Computed values

[r2SCAN] SrZnS2 [P63mc, No. 186]: formation energy from the elements = -1.51 eV/atom
[r²SCAN+rVV10] Cu2NiWS6 [P1]: formation energy from the elements = -0.42 eV/atom